DFT results

We ran rev-vdW-DF2 on trigonal MoSiP₃ (P3̄m1, #164) and found that its E_f is -0.36 eV/atom. When tetragonal TiO₂ (P4₂/nmc, #137) is calculated with r²SCAN, the E_f is -3.21 eV/atom. Experimentally, TiO2 (rutile, P42/mnm) has a formation enthalpy of -944 kJ/mol (298 K). When rhombohedral Ti₇Si₄N₁₃ (R3̄m, #166) is calculated with r²SCAN, the E_f is -1.59 eV/atom. We ran r²SCAN on TlPb2LaSnSe4S (R3m) and found that its E_f is -1.02 eV/atom. We ran r2SCAN+rVV10 on orthorhombic LiGaSb₄ (F222, #22) and found that its E_f is -0.16 eV/atom. We ran r2SCAN+rVV10 on tetragonal GeAs₂Se₃ (P4₁2₁2, #92) and found that its E_f is -0.13 eV/atom. When hexagonal ScTa₃S₆ (P6₃/mcm, #193) is calculated with HSE06, the E_f is -1.54 eV/atom. When trigonal LiMnF₃ (P3c1, #158) is calculated with r2SCAN+U, the E_f is -2.99 eV/atom.